Simulation summary

crystal	space group	method	result
Sn2PdRhSr	P4/nmm	r²SCAN	electronic density of states N(EF) with SO coupling 0.53 per eV per atom
AuY6Te3Se2	C2/m	r2SCAN+rVV10	electronic density of states N(EF) with SO coupling 0.31 per eV per atom
Pd9Ge2Bi	P4/mmm	r²SCAN	electronic density of states N(EF) with SO coupling 0.30 per eV per atom
CoIr2Si	Cmcm	r²SCAN	electronic density of states N(EF) with SO coupling 0.55 per eV per atom; binding energy per atom relative to free atoms (SOC included) 5.81 eV/atom
Cr4SbSe8	R-3m	r²SCAN	electronic density of states N(EF) with SO coupling 0.41 per eV per atom
Mg3WIr4	P4/mmm	r²SCAN	electronic density of states N(EF) with SO coupling 0.15 per eV per atom; binding energy per atom relative to free atoms (SOC included) 5.19 eV/atom
CoHf6Si2	P-62m	r²SCAN	electronic density of states N(EF) with SO coupling 0.81 per eV per atom; binding energy per atom relative to free atoms (SOC included) 6.10 eV/atom
IrCoSc2	P4/mmm	r²SCAN	electronic density of states N(EF) with SO coupling 0.24 per eV per atom; binding energy per atom relative to free atoms (SOC included) 5.50 eV/atom
Pt2NiW	Pmmm	r²SCAN	electronic density of states N(EF) with SO coupling 0.67 per eV per atom; binding energy per atom relative to free atoms (SOC included) 5.82 eV/atom
Mo3Te4S2	P3m1	r2SCAN+rVV10	electronic density of states N(EF) with SO coupling 0.13 per eV per atom
AlTa5	Cmmm	r²SCAN	electronic density of states N(EF) with SO coupling 0.98 per eV per atom; binding energy per atom relative to free atoms (SOC included) 6.95 eV/atom
Pt6RuNb2	C2/m	r²SCAN	electronic density of states N(EF) with SO coupling 0.56 per eV per atom; binding energy per atom relative to free atoms (SOC included) 6.08 eV/atom